First-principles data

Q: What does PET-MAD-S 1.6+D3(BJ) (machine-learned potential) give for W3MoS4Se4 (space group Pm) (under uniaxial strain of -0.75% in the [010] direction)?
A: The mean atomic volume is 19.3 Å^3/atom.

Q: What does PBE+D3(BJ) give for VWSSe3 (space group P3m1) (+3% equibiaxial strain in (0001))?
A: The lattice parameter a is 3.344 angstrom, the lattice parameter c is 12.28 angstrom, the ρ is 7.035 g/cm³, the mean distance to the closest neighbouring atom is 2.487 angstrom, the minimum distance from S to its nearest neighbors is 2.439 angstrom and the distance from sulfur to the furthest atom in its first coordination sphere is 2.439 angstrom.